Simulation summary

With r2SCAN, we obtain for a Si_3≡C• defect near the interface of SiO2 on the polar faces of 4H-SiC (0.8 Å into the 4H-SiC from interface 2, the C face, (000-1), of 4H-SiC against SiO2, total charge +1, reaction: among the atoms of C-H + H on an anion, a step that breaks O-H and forms C-H) (remark: one path at one site in one model; a more direct path may be much lower; the same calculation in HSE06 missed its lab check) a back-reaction barrier, Eb,rev of 0.47 eV. Calculations on an interfacial Ge dangling bond (Si₂Ge back-bonds) at SiO2 on unstrained Si0.25Ge0.75(001) (0.9 Å into the Si0.25Ge0.75 from interface 1, total charge 0, reaction: Ge• + H2O → Ge-OH + H) with r2SCAN (remark: one path at one site in one model; the released atom ends up bonded, not free; the products have a lower arrangement; not checked against measurements) yield a back-reaction barrier, Eb,rev of 0.47 eV and a total-energy change from initial to final state of 0.52 eV. Calculations on oxygen vacancy near the interface of silicon (001) with Si4O5N2 (1.3 Å into the Si from interface 2, total charge +1, reaction: Si-H-Si → Si-Si + H on a nearby anion) with r2SCAN (remark: one path at one site in one model; the products have a lower arrangement; not checked against measurements) yield a back-reaction barrier, Eb,rev of 0.71 eV and a total-energy change from initial to final state of 0.69 eV. With rev-vdW-DF2//r2SCAN+rVV10, we obtain for the etch step *OH + *OH → *O + H2O(g) (H2O forming from OH and a neighbouring OH; once the site has reacted with 2 HF) on bare β-Ga2O3(010) (1.37 nm² cell) (remark: not checked against measurements; a higher saddle may lie on the way; the initial surface may have a lower form; the product is barely a minimum; the saddle covers only a later part of the step; the saddle covers only part of the step; the surface is metastable, as it has a lower form) a reverse barrier from the adsorbed products of 0.02 eV. Calculations on the etch step *GaBr + HBr(g) → *GaBr-Br + H (on 1 P), where Br is shared with Ga (HBr splitting its H-Br bond; once the site has reacted with 1 HBr) on bare GaP(110) (1.25 nm² cell) with r2SCAN+rVV10 (remark: not checked against measurements; a barrierless path may exist; a higher saddle may lie on the way; the product is barely a minimum; the saddle covers only a later part of the step; the saddle covers only part of the step) yield a transition-state energy relative to the final state, ETS − EFS of 0.02 eV. With RPBE//r2SCAN+rVV10, we obtain for the etch step *OH + *OH → *O + H2O(g) (H2O forming from OH and a neighbouring OH; once the site has reacted with 2 HF) on unpassivated IrO2(110) surface (periodic surface cell, 1.20 nm² in area) (remark: not checked against measurements; its electronic state is in doubt; other bonds change too; the initial surface may have a lower form) a reverse barrier from the adsorbed products of 1.09 eV. With rev-vdW-DF2//r2SCAN+rVV10, we obtain for the reaction RuCp2 → C10H9Ru* + H* (dissociative adsorption) on (2×2)-O/Pt(111), O at 1/4 monolayer in fcc threefold hollows (slab model with a 1.07 nm² lateral cell) (remark: r2SCAN+rVV10 missed its lab check on barriers; a higher saddle may lie on the way; its electronic state is in doubt; the saddle covers only a later part of the step; the saddle covers only part of the step) a reverse barrier height Eb,rev of 0.10 eV. Calculations on the etch step *SH + *SH → *S + H2S(g) (H2S forming from SH and a neighbouring SH; once the site has reacted with 2 HF) on bare ZnS(110) of the F4̄3m zinc-blende polymorph (periodic surface cell, 1.22 nm² in area) with ωB97M-V//r2SCAN+rVV10 (remark: not checked against measurements; a higher saddle may lie on the way; a lower path may exist; the initial surface may have a lower form; the saddle covers only a later part of the step; the saddle covers only part of the step; the saddle may be that of another motion) yield a reverse barrier from the adsorbed products of 2.02 eV. With HSE06, we obtain for O-vacancy defect near the interface of an amorphous Y2O3 film on amorphous SiO2 (1.3 Å into the amorphous Y2O3 from interface 1, total charge 0, reaction: among the atoms of the O vacancy + H2, a step that breaks Y-O, Y-H, Y-O and Y-H and forms Y-H, Y-O, Y-H and Y-H) (remark: one path at one site in one model; a more direct path may be much lower; an end point may not be fully relaxed; more than one step, with one saddle converged; the path dips below its end; not checked against measurements) a back-reaction barrier, Eb,rev of 1.29 eV. With HISS, we obtain for a Ge dangling-bond defect (three Si nearest neighbors) near the interface of SiO2 with (001)-oriented relaxed Si0.75Ge0.25 (0.5 Å into the Si0.75Ge0.25 from interface 2, total charge +1, reaction: Ge-H → bare Ge + H in a nearby bond) (remark: one path at one site in one model; the products have a lower arrangement; the same calculation in HSE06 missed its lab check) a back-reaction barrier, Eb,rev of 0.64 eV. With RPBE, we obtain for a non-defective Hf–O linkage near the a-HfO2/a-SiO2 heterointerface (model 2) (0.9 Å into the amorphous HfO2 from interface 1, total charge 0, reaction: among the atoms of Hf-O + H2, a step that breaks Hf-O and H-H and forms Hf-O, Hf-H, Hf-O and O-H) (remark: one path at one site in one model; a more direct path may be much lower; may include a change elsewhere in the stack; the end differs between HSE06 and r2SCAN; not checked against measurements) a back-reaction barrier, Eb,rev of 0.16 eV. With r2SCAN+rVV10, we obtain for the reaction SiMe3Cl → SiMe3* + Cl* (dissociative adsorption) on clean monoclinic HfO2(-111) (slab model with a 1.31 nm² lateral cell) (remark: this method missed its lab check on barriers; a lower path may exist; the product has a lower form) a reverse barrier height Eb,rev of 1.81 eV.